Calculated properties

crystal; case; theory; remark; Ru 3d5/2 binding energy (referenced to the Fermi level, calibrated to one measured line) [eV]; binding energy offset of the ruthenium 3d5/2 photoemission peak from the substrate's own peak [eV]; initial-state contribution to the Ru 3d5/2 core-level shift relative to the substrate peak [eV]; screening component of the substrate-referenced ruthenium 3d5/2 binding-energy shift [eV]
Ru(0001) surface with a 1/4 ML p(2×2) oxygen adlayer in hcp hollow sites; "surface Ru atom (bonded to 9 Ru, and to Cl of the adsorbate; 1.2 Å below the adsorbate-free surface's top heavy atom) beside intact adsorbed SiMeCl3, coverage 0.99 per nm²"; r2SCAN ΔSCF on r2SCAN+rVV10 geometries; "its lab check passed, but had no case like this; at best metastable, as a reacted form is lower"; 279.58; -0.42; -0.38; -0.04